First-principles data

WNdN3 [R3c, No. 161] was studied in MS2, where its density equals 9.87 g/cm³.

BaV(PO4)2 [C2/m] (element: Li) was studied in r²SCAN+U, where its mean binding energy of Li in the voids equals 2.99 eV, its mean voltage on filling with Li equals 2.99 V, its swelling on filling with Li equals -0.6 % and its energy above rivals once filled with Li equals -3 meV per atom.

Within r2SCAN, the (01-12) surface of Ni31Si12 [P321] (no spin) is found to have a work function of 4.81 eV.

CuLuTeSe [P3m1, No. 156] was studied in r2SCAN, where its formation energy equals -1.17 eV per atom.

Cs2GeSe3 [C2/m, No. 12] was studied in HSE06, where its calculated band gap equals 2.66 eV.

ScInAl2O6 [P21/m] was studied in HSE06, where its calculated band gap equals 5.50 eV.

Within r²SCAN+U+rVV10, V2MnF12 [R-3, No. 148] is found to have a density of 3.48 g/cm³ and an energy above competing phases of -2 meV/atom.

Sn7TiPaCr8As7O48 [C2, No. 5] was studied in r²SCAN+U, where its energy above competing phases equals 44 meV/atom.

The (114) surface of ZrGeO4 [I41/a, No. 88] was studied in r2SCAN, where its surface energy equals 1.32 J/m².

GaAlS3 [P-3m1] was studied in r²SCAN+rVV10, where its density equals 3.21 g/cm³, its energy above competing phases equals 25 meV/atom and its cohesive energy equals 4.22 eV/atom.

Within r2SCAN, the (0001) surface of TlSc2B3 [P-3m1, No. 164] is found to have a work function of 4.44 eV.

Zn2Pt2LaBa2CsC12 [P-3m1, No. 164] was studied in r²SCAN+rVV10, where its bulk modulus equals 107 GPa.